{"compound": "alpha-cristobalite SiO₂ (101) surface carrying 4.9 × 10¹⁴ single silanols/cm²", "system": "band of the O-H stretch of OH bonded to Hf and Ti (one mode per cell) at the reacting site after the step Hf-O-H* + TiCl4 → Hf-O-TiCl3* + HCl (earlier: HfCl4 binds at O-H and loses Cl as HCl, then H2O replaces the grafted group's Cl with OH, releasing HCl (three times)), lateral cell size 1.6 nm²", "method": "rev-vdW-DF2", "remark": "the product may have lower forms", "mean length of the stretching bonds [Å]": 0.973}